We ran PBEsol on the (101) surface of Fe5Pt4Pd (P4/mmm) (10.6 Å film) and found that its surface energy is 2.42 J/m2.
We ran HSE06 on the (110) facet of TaRuCoZn (F-43m, No. 216) (thickness t = 16.9 Å) (remark: doubtful: it includes the strain energy of another functional's geometry) and found that its surface energy is 2.92 J/m2.
We ran HSE06 on the (11-20) surface of kotulskite (PdTe) (P63/mmc) (12.5 Å film) (remark: doubtful: it includes the strain energy of another functional's geometry) and found that its surface energy is 0.44 J/m2.
We ran PBEsol on the (001) facet of Li2O (P4_2/mnm, No. 136) (thickness t = 13.8 Å) and found that its surface energy is 1.22 J/m2.
We ran HSE06 on the (0001) facet of ScAl2Si2 (P-3m1, No. 164) (thickness t = 6.2 Å) (remark: doubtful: it includes the strain energy of another functional's geometry) and found that its surface energy is 1.03 J/m2.
We ran MS-PBEl on the (110) surface of NbRh2Al3 (P4/mmm) (10.4 Å film) (remark: doubtful: it includes the strain energy of another functional's geometry) and found that its surface energy is 2.07 J/m2.
We ran HSE06 on the (11-20) facet of MgTi2C (R3m, No. 160) (thickness t = 7.7 Å) (remark: doubtful: it includes the strain energy of another functional's geometry) and found that its surface energy is 2.17 J/m2.
When the (010) surface of Sn2SiGe2 (C2/m) (5.7 Å film) is calculated with WC (remark: doubtful: it includes the strain energy of another functional's geometry), the surface energy is 0.67 J/m2.
When the (110) surface of Ba2Hf3O8 (C2/m) (5.7 Å film) is calculated with TM (remark: doubtful: it includes the strain energy of another functional's geometry), the surface energy is 1.01 J/m2.
When the (100) facet of Ru3Ga2Al (Cmmm, No. 65) (thickness t = 4.2 Å) is calculated with r²SCAN+SOC (remark: doubtful: it includes the strain energy of another functional's geometry), the surface energy is 2.19 J/m2.
When the (110) facet of W5Ag2 (C2/m, No. 12) (thickness t = 8.7 Å) is calculated with HSE06 (remark: doubtful: it includes the strain energy of another functional's geometry), the surface energy is 2.90 J/m2.
We ran r²SCAN on the (001) surface of LaO3 (Cmcm) (8.3 Å film) and found that its surface energy is 0.64 J/m2.
We ran r²SCAN+D3(BJ)-ATM on the (110) facet of ordered RbMg0.5Cd0.5F3 (Fm-3m, No. 225) (thickness t = 11.9 Å) and found that its surface energy is 1.03 J/m2.
We ran r²SCAN+SOC on the (001) facet of Nb2Sn (I4/mmm, No. 139) (thickness t = 9.1 Å) and found that its surface energy is 3.14 J/m2.
When the (001) facet of Sc4BBi2 (I4/mmm, No. 139) (thickness t = 7.5 Å) is calculated with PBEsol, the surface energy is 0.58 J/m2.
When the (100) facet of Pd4Au2Cu5 (C2/m, No. 12) (thickness t = 19.2 Å) is calculated with EAM (force field), the surface energy is 1.70 J/m2.
We ran PET-OMat-S (machine-learned potential) on the (110) facet of AgIn2SbTe2 (Cmc2_1, No. 36) (thickness t = 13.7 Å) and found that its surface energy is 0.18 J/m2.
When the (010) surface of BiAs3Se6 (P21/m) (7.7 Å film) is calculated with PBEsol, the surface energy is 0.31 J/m2.
When the (110) surface of CoPtNi3Al3 (P4mm) (10.0 Å film) is calculated with PET-OMat-S (machine-learned potential), the surface energy is 1.76 J/m2.
We ran PBEsol on the (001) facet of Ti2Ta2Nb2C3 (C2/m, No. 12) (thickness t = 14.5 Å) and found that its surface energy is 2.69 J/m2.
We ran r²SCAN on the (110) facet of NbCuAl (I4mm, No. 107) (thickness t = 12.2 Å) and found that its surface energy is 1.96 J/m2.
When the (11-20) facet of TaMoSi2C4 (P3m1, No. 156) (thickness t = 6.3 Å) is calculated with r²SCAN, the surface energy is 2.15 J/m2.
We ran HSE06 on the (010) surface of Cd3S2Te (Fdd2) (12.8 Å film) and found that its surface energy is 0.27 J/m2.
We ran LDA on the (010) surface of Pd4Cu5 (Immm) (8.0 Å film) (remark: doubtful: it includes the strain energy of another functional's geometry) and found that its surface energy is 2.27 J/m2.